Formula & Symmetry & System & Method & Result \\
\hline
strontium ruthenium oxide (SrRuO$_4$) & #88 & - & PBEsol+U & ν of the strongest IR band 748 cm-1; intensity of the strongest infrared line 1751 km/mol; IR intensity summed over all modes 3759 km/mol; largest ω$_{LO}$ among the polar modes 819 cm-1 \\
Zr5Sn3P & P63/mcm & - & DFT-r2SCAN & average vibrational frequency of the zirconium atoms 160 cm-1; average vibrational frequency of the tin atoms 135 cm-1; average vibrational frequency of the phosphorus atoms 298 cm-1 \\
aluminum telluride (Al$_2$Te$_5$) & #87 & at 300 K & r2SCAN+rVV10 & cutoff frequency for 50% of the phonon heat transport in 100 nm grains 43 cm-1; cutoff frequency for 90% of the phonon heat transport in 100 nm grains 121 cm-1 \\
Mn$_3$Si$_2$Te$_6$ & #163 & - & r2SCAN+rVV10 and HSE06 & largest ω$_{LO}$ among the polar modes 367 cm-1 \\
calcium phosphide (CaP) & #187 & - & DFT-r2SCAN & Kurtz–Perry effective second-harmonic generation coefficient d$_{KP}$ 6.73 pm/V; max. d$_{SHG}$ (all polarizations parallel) 9.76 pm/V; Miller coefficient 0.024 pm/V \\
Ba2As2O5 & P21/c & - & DFT-r2SCAN & √⟨u_a²⟩ of Ba at 298 K 0.101 angstrom; rms displacement u$_{rms}$ of Ba along [010] at T = 298 K 0.103 angstrom; r.m.s. amplitude of thermal vibration of Ba along the c-axis at T = 298 K 0.112 angstrom; √⟨u_a²⟩ of As at 298 K 0.090 angstrom; rms displacement u$_{rms}$ of As along [010] at T = 298 K 0.099 angstrom; r.m.s. amplitude of thermal vibration of As along the c-axis at T = 298 K 0.109 angstrom \\
YCoC2 & Amm2 & - & DFT-r2SCAN & ω$_p$ 2.1 eV; rms Fermi velocity 0.25 ×10⁶ m/s; logarithmic moment ω$_{ln}$ of the Eliashberg function 34 meV; α²F(ω)/ω-weighted RMS phonon energy 46 meV; EPC constant λ × second moment of the phonon energy ⟨ω²⟩ 550 meV²; energy below which phonons contribute 50% of the EPC constant λ 31 meV \\
CaMoSiO5 & C2/c & - & r2SCAN+U & average second-order on-site IFC of Ca atoms 108 N/m; average second-order on-site IFC of Mo atoms 466 N/m; average second-order on-site IFC of Si atoms 693 N/m; average second-order on-site IFC of O atoms 264 N/m \\